Within DFT (PBE), Ba4F4I3Cl (space group I4mm) (remark: doubtful: it includes the strain energy of another functional's geometry) is found to have an energy relative to the composition-weighted average of BaFI and BaFCl in their P4/nmm forms of 13.33 meV atom⁻¹.